1. solution-phase reaction H₃PO₄ + As(OH)₂(OAs(OH)₂) = P(O)(OH)₂(OAs(OH)₂) + As(OH)₃ (forward direction, solvent: water), undissociated molecules at 1 mol/L in pure water, no explicit solvent: LC-ωPBE-D3(BJ)/SMD//B3LYP-D4 (remark: checked against only a few measurements) ΔG of reaction (25 °C) -12.5 kJ mol⁻¹
2. vacuum-separated Hf₀.₅Zr₀.₅O₂ (100) slab containing 8 cation planes and constructed from the non-centrosymmetric orthorhombic structure (space group Pca2_1), polar axis c, Hf and Zr in alternate planes, in-plane lattice relaxed, with areas as cut, bare, faces named by its polarization as cut: HSE06 on r²SCAN+rVV10 geometries (remark: not checked against measurements; the film left that phase as it relaxed, and what it became depends on the search; the k-mesh can miss a band edge) surface ionization energy at the positive end of the polarization 9.10 eV, ionization potential (IP) of the negative polar face 9.10 eV, EA (positive polar face) 3.50 eV, P− surface electron affinity 3.50 eV, calculated band gap Eg (counting any surface states) 5.6 eV
3. Si(100)(2×1)-H, one H atop each dimer atom, etch step Cl(g) → Cl (on its neighbour Si), with none of the surface's bonds parted (the first reaction of Cl• near the Si-Si back bond of (*Si)2SiCl2; once the site has reacted with 1 HCl), 1.18 nm² cell: r²SCAN+rVV10 (remark: a structure isn't fully relaxed; its electronic state is in doubt) equilibrium length of the newly formed Si-Cl bond in the optimized product structure 2.24 Å
4. isolated Cl⁰–W⁰ atom pair, lowest electronic state found, classical scattering by the repulsive part of the potential, Cl striking W at rest, by laboratory energy: scalar-relativistic r²SCAN (remark: not checked against measurements) nuclear stopping cross section at 119 eV 133 eV Å², nuclear stopping cross section at 358 eV 249 eV Å², nuclear stopping cross section at 1193 eV 442 eV Å², nuclear stopping cross section at 3578 eV 684 eV Å²
5. amorphous Si₃N₄ surface with 4.3 NH₂ nm⁻² and 4.3 NH nm⁻², reaction Mo(cht)(CO)3 → Mo(cht)(CO)2* + CO (Mo(cht)(CO)3 = tricarbonyl(cycloheptatriene)molybdenum) at a full inhibitor layer of acetic acid (bound by AcOH + NH2* → C2H3O2* + NH3; 4.3 per nm²), less one molecule per cell,, 1.16 nm² cell, gas at 10 Pa: transition-state theory on HSE06-D3(BJ)//r²SCAN+rVV10 (remark: not checked against measurements; its edge-sharing tetrahedra may be unusually reactive; one patch of a glass that a learned potential made; the slab has a lower form; with estimated vibrations) log10 of the first-order rate constant for reaction of the adsorbed species, in s⁻¹, at 250 °C -4.1
6. unsupported 6-cation-layer HfO₂ (100) slab cleaved from the monoclinic P21/c phase, in-plane lattice relaxed, with areas as cut, bare: r²SCAN+rVV10 (remark: not checked against measurements) cation Bader charge averaged over cation layer 1 on both sides (layer 1 = outermost) 2.57 e, cation Bader charge averaged over cation layer 2 on both sides (layer 1 = outermost) 2.64 e, cation Bader charge averaged over cation layer 3 on both sides (layer 1 = outermost) 2.65 e
7. loss of O⁻ from RuO₂ on gas-phase electron attachment to leave neutral RuO: PBE0-D3(BJ)//ωB97X-D3(BJ) (remark: not checked against measurements) Eth (thermochemical, 0 K) 3.59 eV
8. amorphous porous organosilicate (SiCOH) with a 2:3 molar ratio of methyl groups to silicon (Si₂₇C₁₈O₄₅H₅₄ structural model), reaction Si-CH3 + HCl → Si-Cl + CH4 of one molecule with one Si-CH3 bond, at one 1.84 Å bond picked as typical, with the attacked Si bonded to 3 O and 1 C, and the leaving C to 3 H and 1 Si at angles of 111°, 111° and 112° to the bond, with the molecule beside it, before it reacts: r²SCAN+rVV10 (remark: the glass is a bond-switching model) Si–C distance for the scissile bond (attacked to departing atom) 1.84 Å, d(Si–Cl) between the attacked atom and the Cl from the molecule 4.72 Å, separation of the migrating hydrogen from the molecule-derived chlorine 1.30 Å, leaving C–transferred H separation 3.72 Å
9. bare W(110), reaction [C5H7O2]* + Mo(MeCp)(CO)2(NO) → [C5H7O2]Mo(MeCp)(CO)(NO)* + CO (Mo(MeCp)(CO)2(NO) = dicarbonyl(methylcyclopentadienyl)(nitrosyl)molybdenum) at a full inhibitor layer of acetylacetone (enol) (bound by Hacac → C5H7O2* + ½ H2; 2.7 per nm²), 1.48 nm² cell: r²SCAN+rVV10 (remark: a spectator ligand has slipped on or left its metal; an unconfirmed saddle) reacting Mo···O separation at the transition state 2.21 Å, reacting Mo···C separation at the transition state 3.29 Å
10. SiH₂Cl₂ adsorbed on 4H-SiC(0001) with monolayer H termination of the top Si atoms, coverage 1.02 per nm², intact: r²SCAN+rVV10 Q_Bader(adsorbate), net -0.01 e, E_vac(after adsorption) − E_vac(before adsorption) -0.13 eV
11. rhombohedral ZnInGaO₄ (IGZO) (R3m, #160), Hf_Zn, ordered model, charge +2, no free-carrier scattering, 1e20 defects/cm³, averaged over directions: PBEsol (partly with r²SCAN force constants) + T-matrix and Boltzmann transport (remark: the same calculation in r2SCAN missed its lab check on dopants that give free carriers; the defect's scattering is probably a little low; the real, disordered material conducts heat much less well) phononic thermal conductivity kph at 200 K 28.9 W/(m·K), phononic thermal conductivity kph at 400 K 13.5 W/(m·K), phononic thermal conductivity kph at 600 K 8.86 W/(m·K)
12. reaction Ru(tmm)(CO)3* → Ru(CH2C(CH)CH2)(CO)3* + H* on Ru(0001), tmm: trimethylenemethane: RPBE//rev-vdW-DF2 (remark: this method puts whole depositions too far uphill; a ligand is bound by another atom than usual) reaction energy at infinite separation of the adsorbed species -0.58 eV
13. gas-phase dissociation V(iPr)Cl3 → VCl3 + iPr: r²SCAN-D4//ωB97X-D3(BJ) (remark: not checked against measurements) bond strength (BDE, 0 K) 1.77 eV
14. wurtzite ZnO (P63mc), Si on Zn's site next to a vacancy of Zn, charge +2, spin 1, about Cs symmetry, nucleus: Si with 4 O at 1.62 to 1.68 Å, part of the defect, 4.85 Å from the atom with the most spin: PBEsol on HSE06 geometries Voronoi spin population of the atom 0.000 electrons
15. aqueous cleavage of the Si-O bond of Si(OSiH3)2(CH3)-OSiH3 (a cluster model of a low-k organosilicate) by HF with acetic acid, 3 further explicit waters, etchant at 1 mol/L, its parts already together, associative path: LC-ωPBE-D3(BJ)/SMD//B3LYP-D4 (remark: this method missed its lab check; in ωB97M-V/SMD it lies below a neighboring minimum, so is no barrier from that side) TS3 free energy vs. free reactants (Si-O bond rupture, 25 °C) 52.4 kJ mol⁻¹
16. amorphous multicomponent oxide with In, Ga and Zn cations in a mole ratio of 1:2:1, Ga atom (bonded to 5 O; 3.10 Å from the defect) at interstitial H (charge -1; as H on metal; nearest metals Ga at 1.5 Å, Ga at 2.7 Å, In at 2.8 Å, Ga at 3.0 Å and Ga at 3.0 Å): DFT (r2SCAN) (remark: not checked against measurements; a learned potential made the glass; usually not the lowest form at this charge; includes a lasting rearrangement of the glass; without the cell's charged background, about 0.2 eV higher per unit of positive charge; with the core hole its sign may differ) initial-state chemical shift of the Ga 1s binding energy from its mean in the defect-free film -0.13 eV, defect-induced initial-state shift in the Ga 1s binding energy of the same atom -0.19 eV